{"formula": "CaCoOsO6", "sg": "P312, trigonal", "xc": "r2SCAN+U shifted to the HSE06 gap", "long-wavelength index of refraction": 2.61, "high-frequency dielectric constant": 6.82, "index of refraction at 589 nm": 3.18, "optical birefringence (λ → ∞)": 0.322, "Δn at 589 nm": 0.610, "threshold energy for direct absorption of 1 per micrometer [eV]": 1.51}
{"formula": "Ba6Y3Cu9O20", "sg": "P-1, triclinic", "xc": "r2SCAN meta-GGA", "net magnetization [T]": 0.004, "spin polarization at E_F [%]": 43}
{"formula": "Ag5Au2Al", "sg": "Pbam", "xc": "r2SCAN meta-GGA", "Ag 4d PDOS at E_F (states/eV/Ag atom)": 0.042, "Au 5d PDOS at E_F (states/eV/Au atom)": 0.074, "Al 3p PDOS at E_F (states/eV/Al atom)": 0.45}
{"formula": "Hf3Ti2Sn3", "sg": "P6_3/mcm, hexagonal", "xc": "r2SCAN meta-GGA", "ε′(633 nm)": 5.0, "absorptive part ε_2 of the complex permittivity for 633 nm light": 26}
{"formula": "SrHo2CuO5", "sg": "Pnma, orthorhombic", "xc": "r2SCAN+U", "⟨μ_spin(Cu)⟩ including induced moments [Bohr magnetons]": 1}
{"formula": "CsCuAuBr6", "sg": "P1, triclinic", "xc": "r2SCAN+rVV10", "electron band mass [m0]": 16.00}
{"formula": "La2CSe", "sg": "R-3m, rhombohedral", "xc": "r2SCAN meta-GGA", "abs. cross section per particle volume (small sphere in water, 400–700 nm) [μm²/μm³]": 9.0, "abs. cross section per particle volume (small sphere in water, 700–1350 nm) [μm²/μm³]": 5.2}
{"formula": "Ca2Rh2Sn3", "sg": "C2/m, monoclinic", "xc": "r2SCAN meta-GGA", "mean atomic volume [Å^3/atom]": 22.4}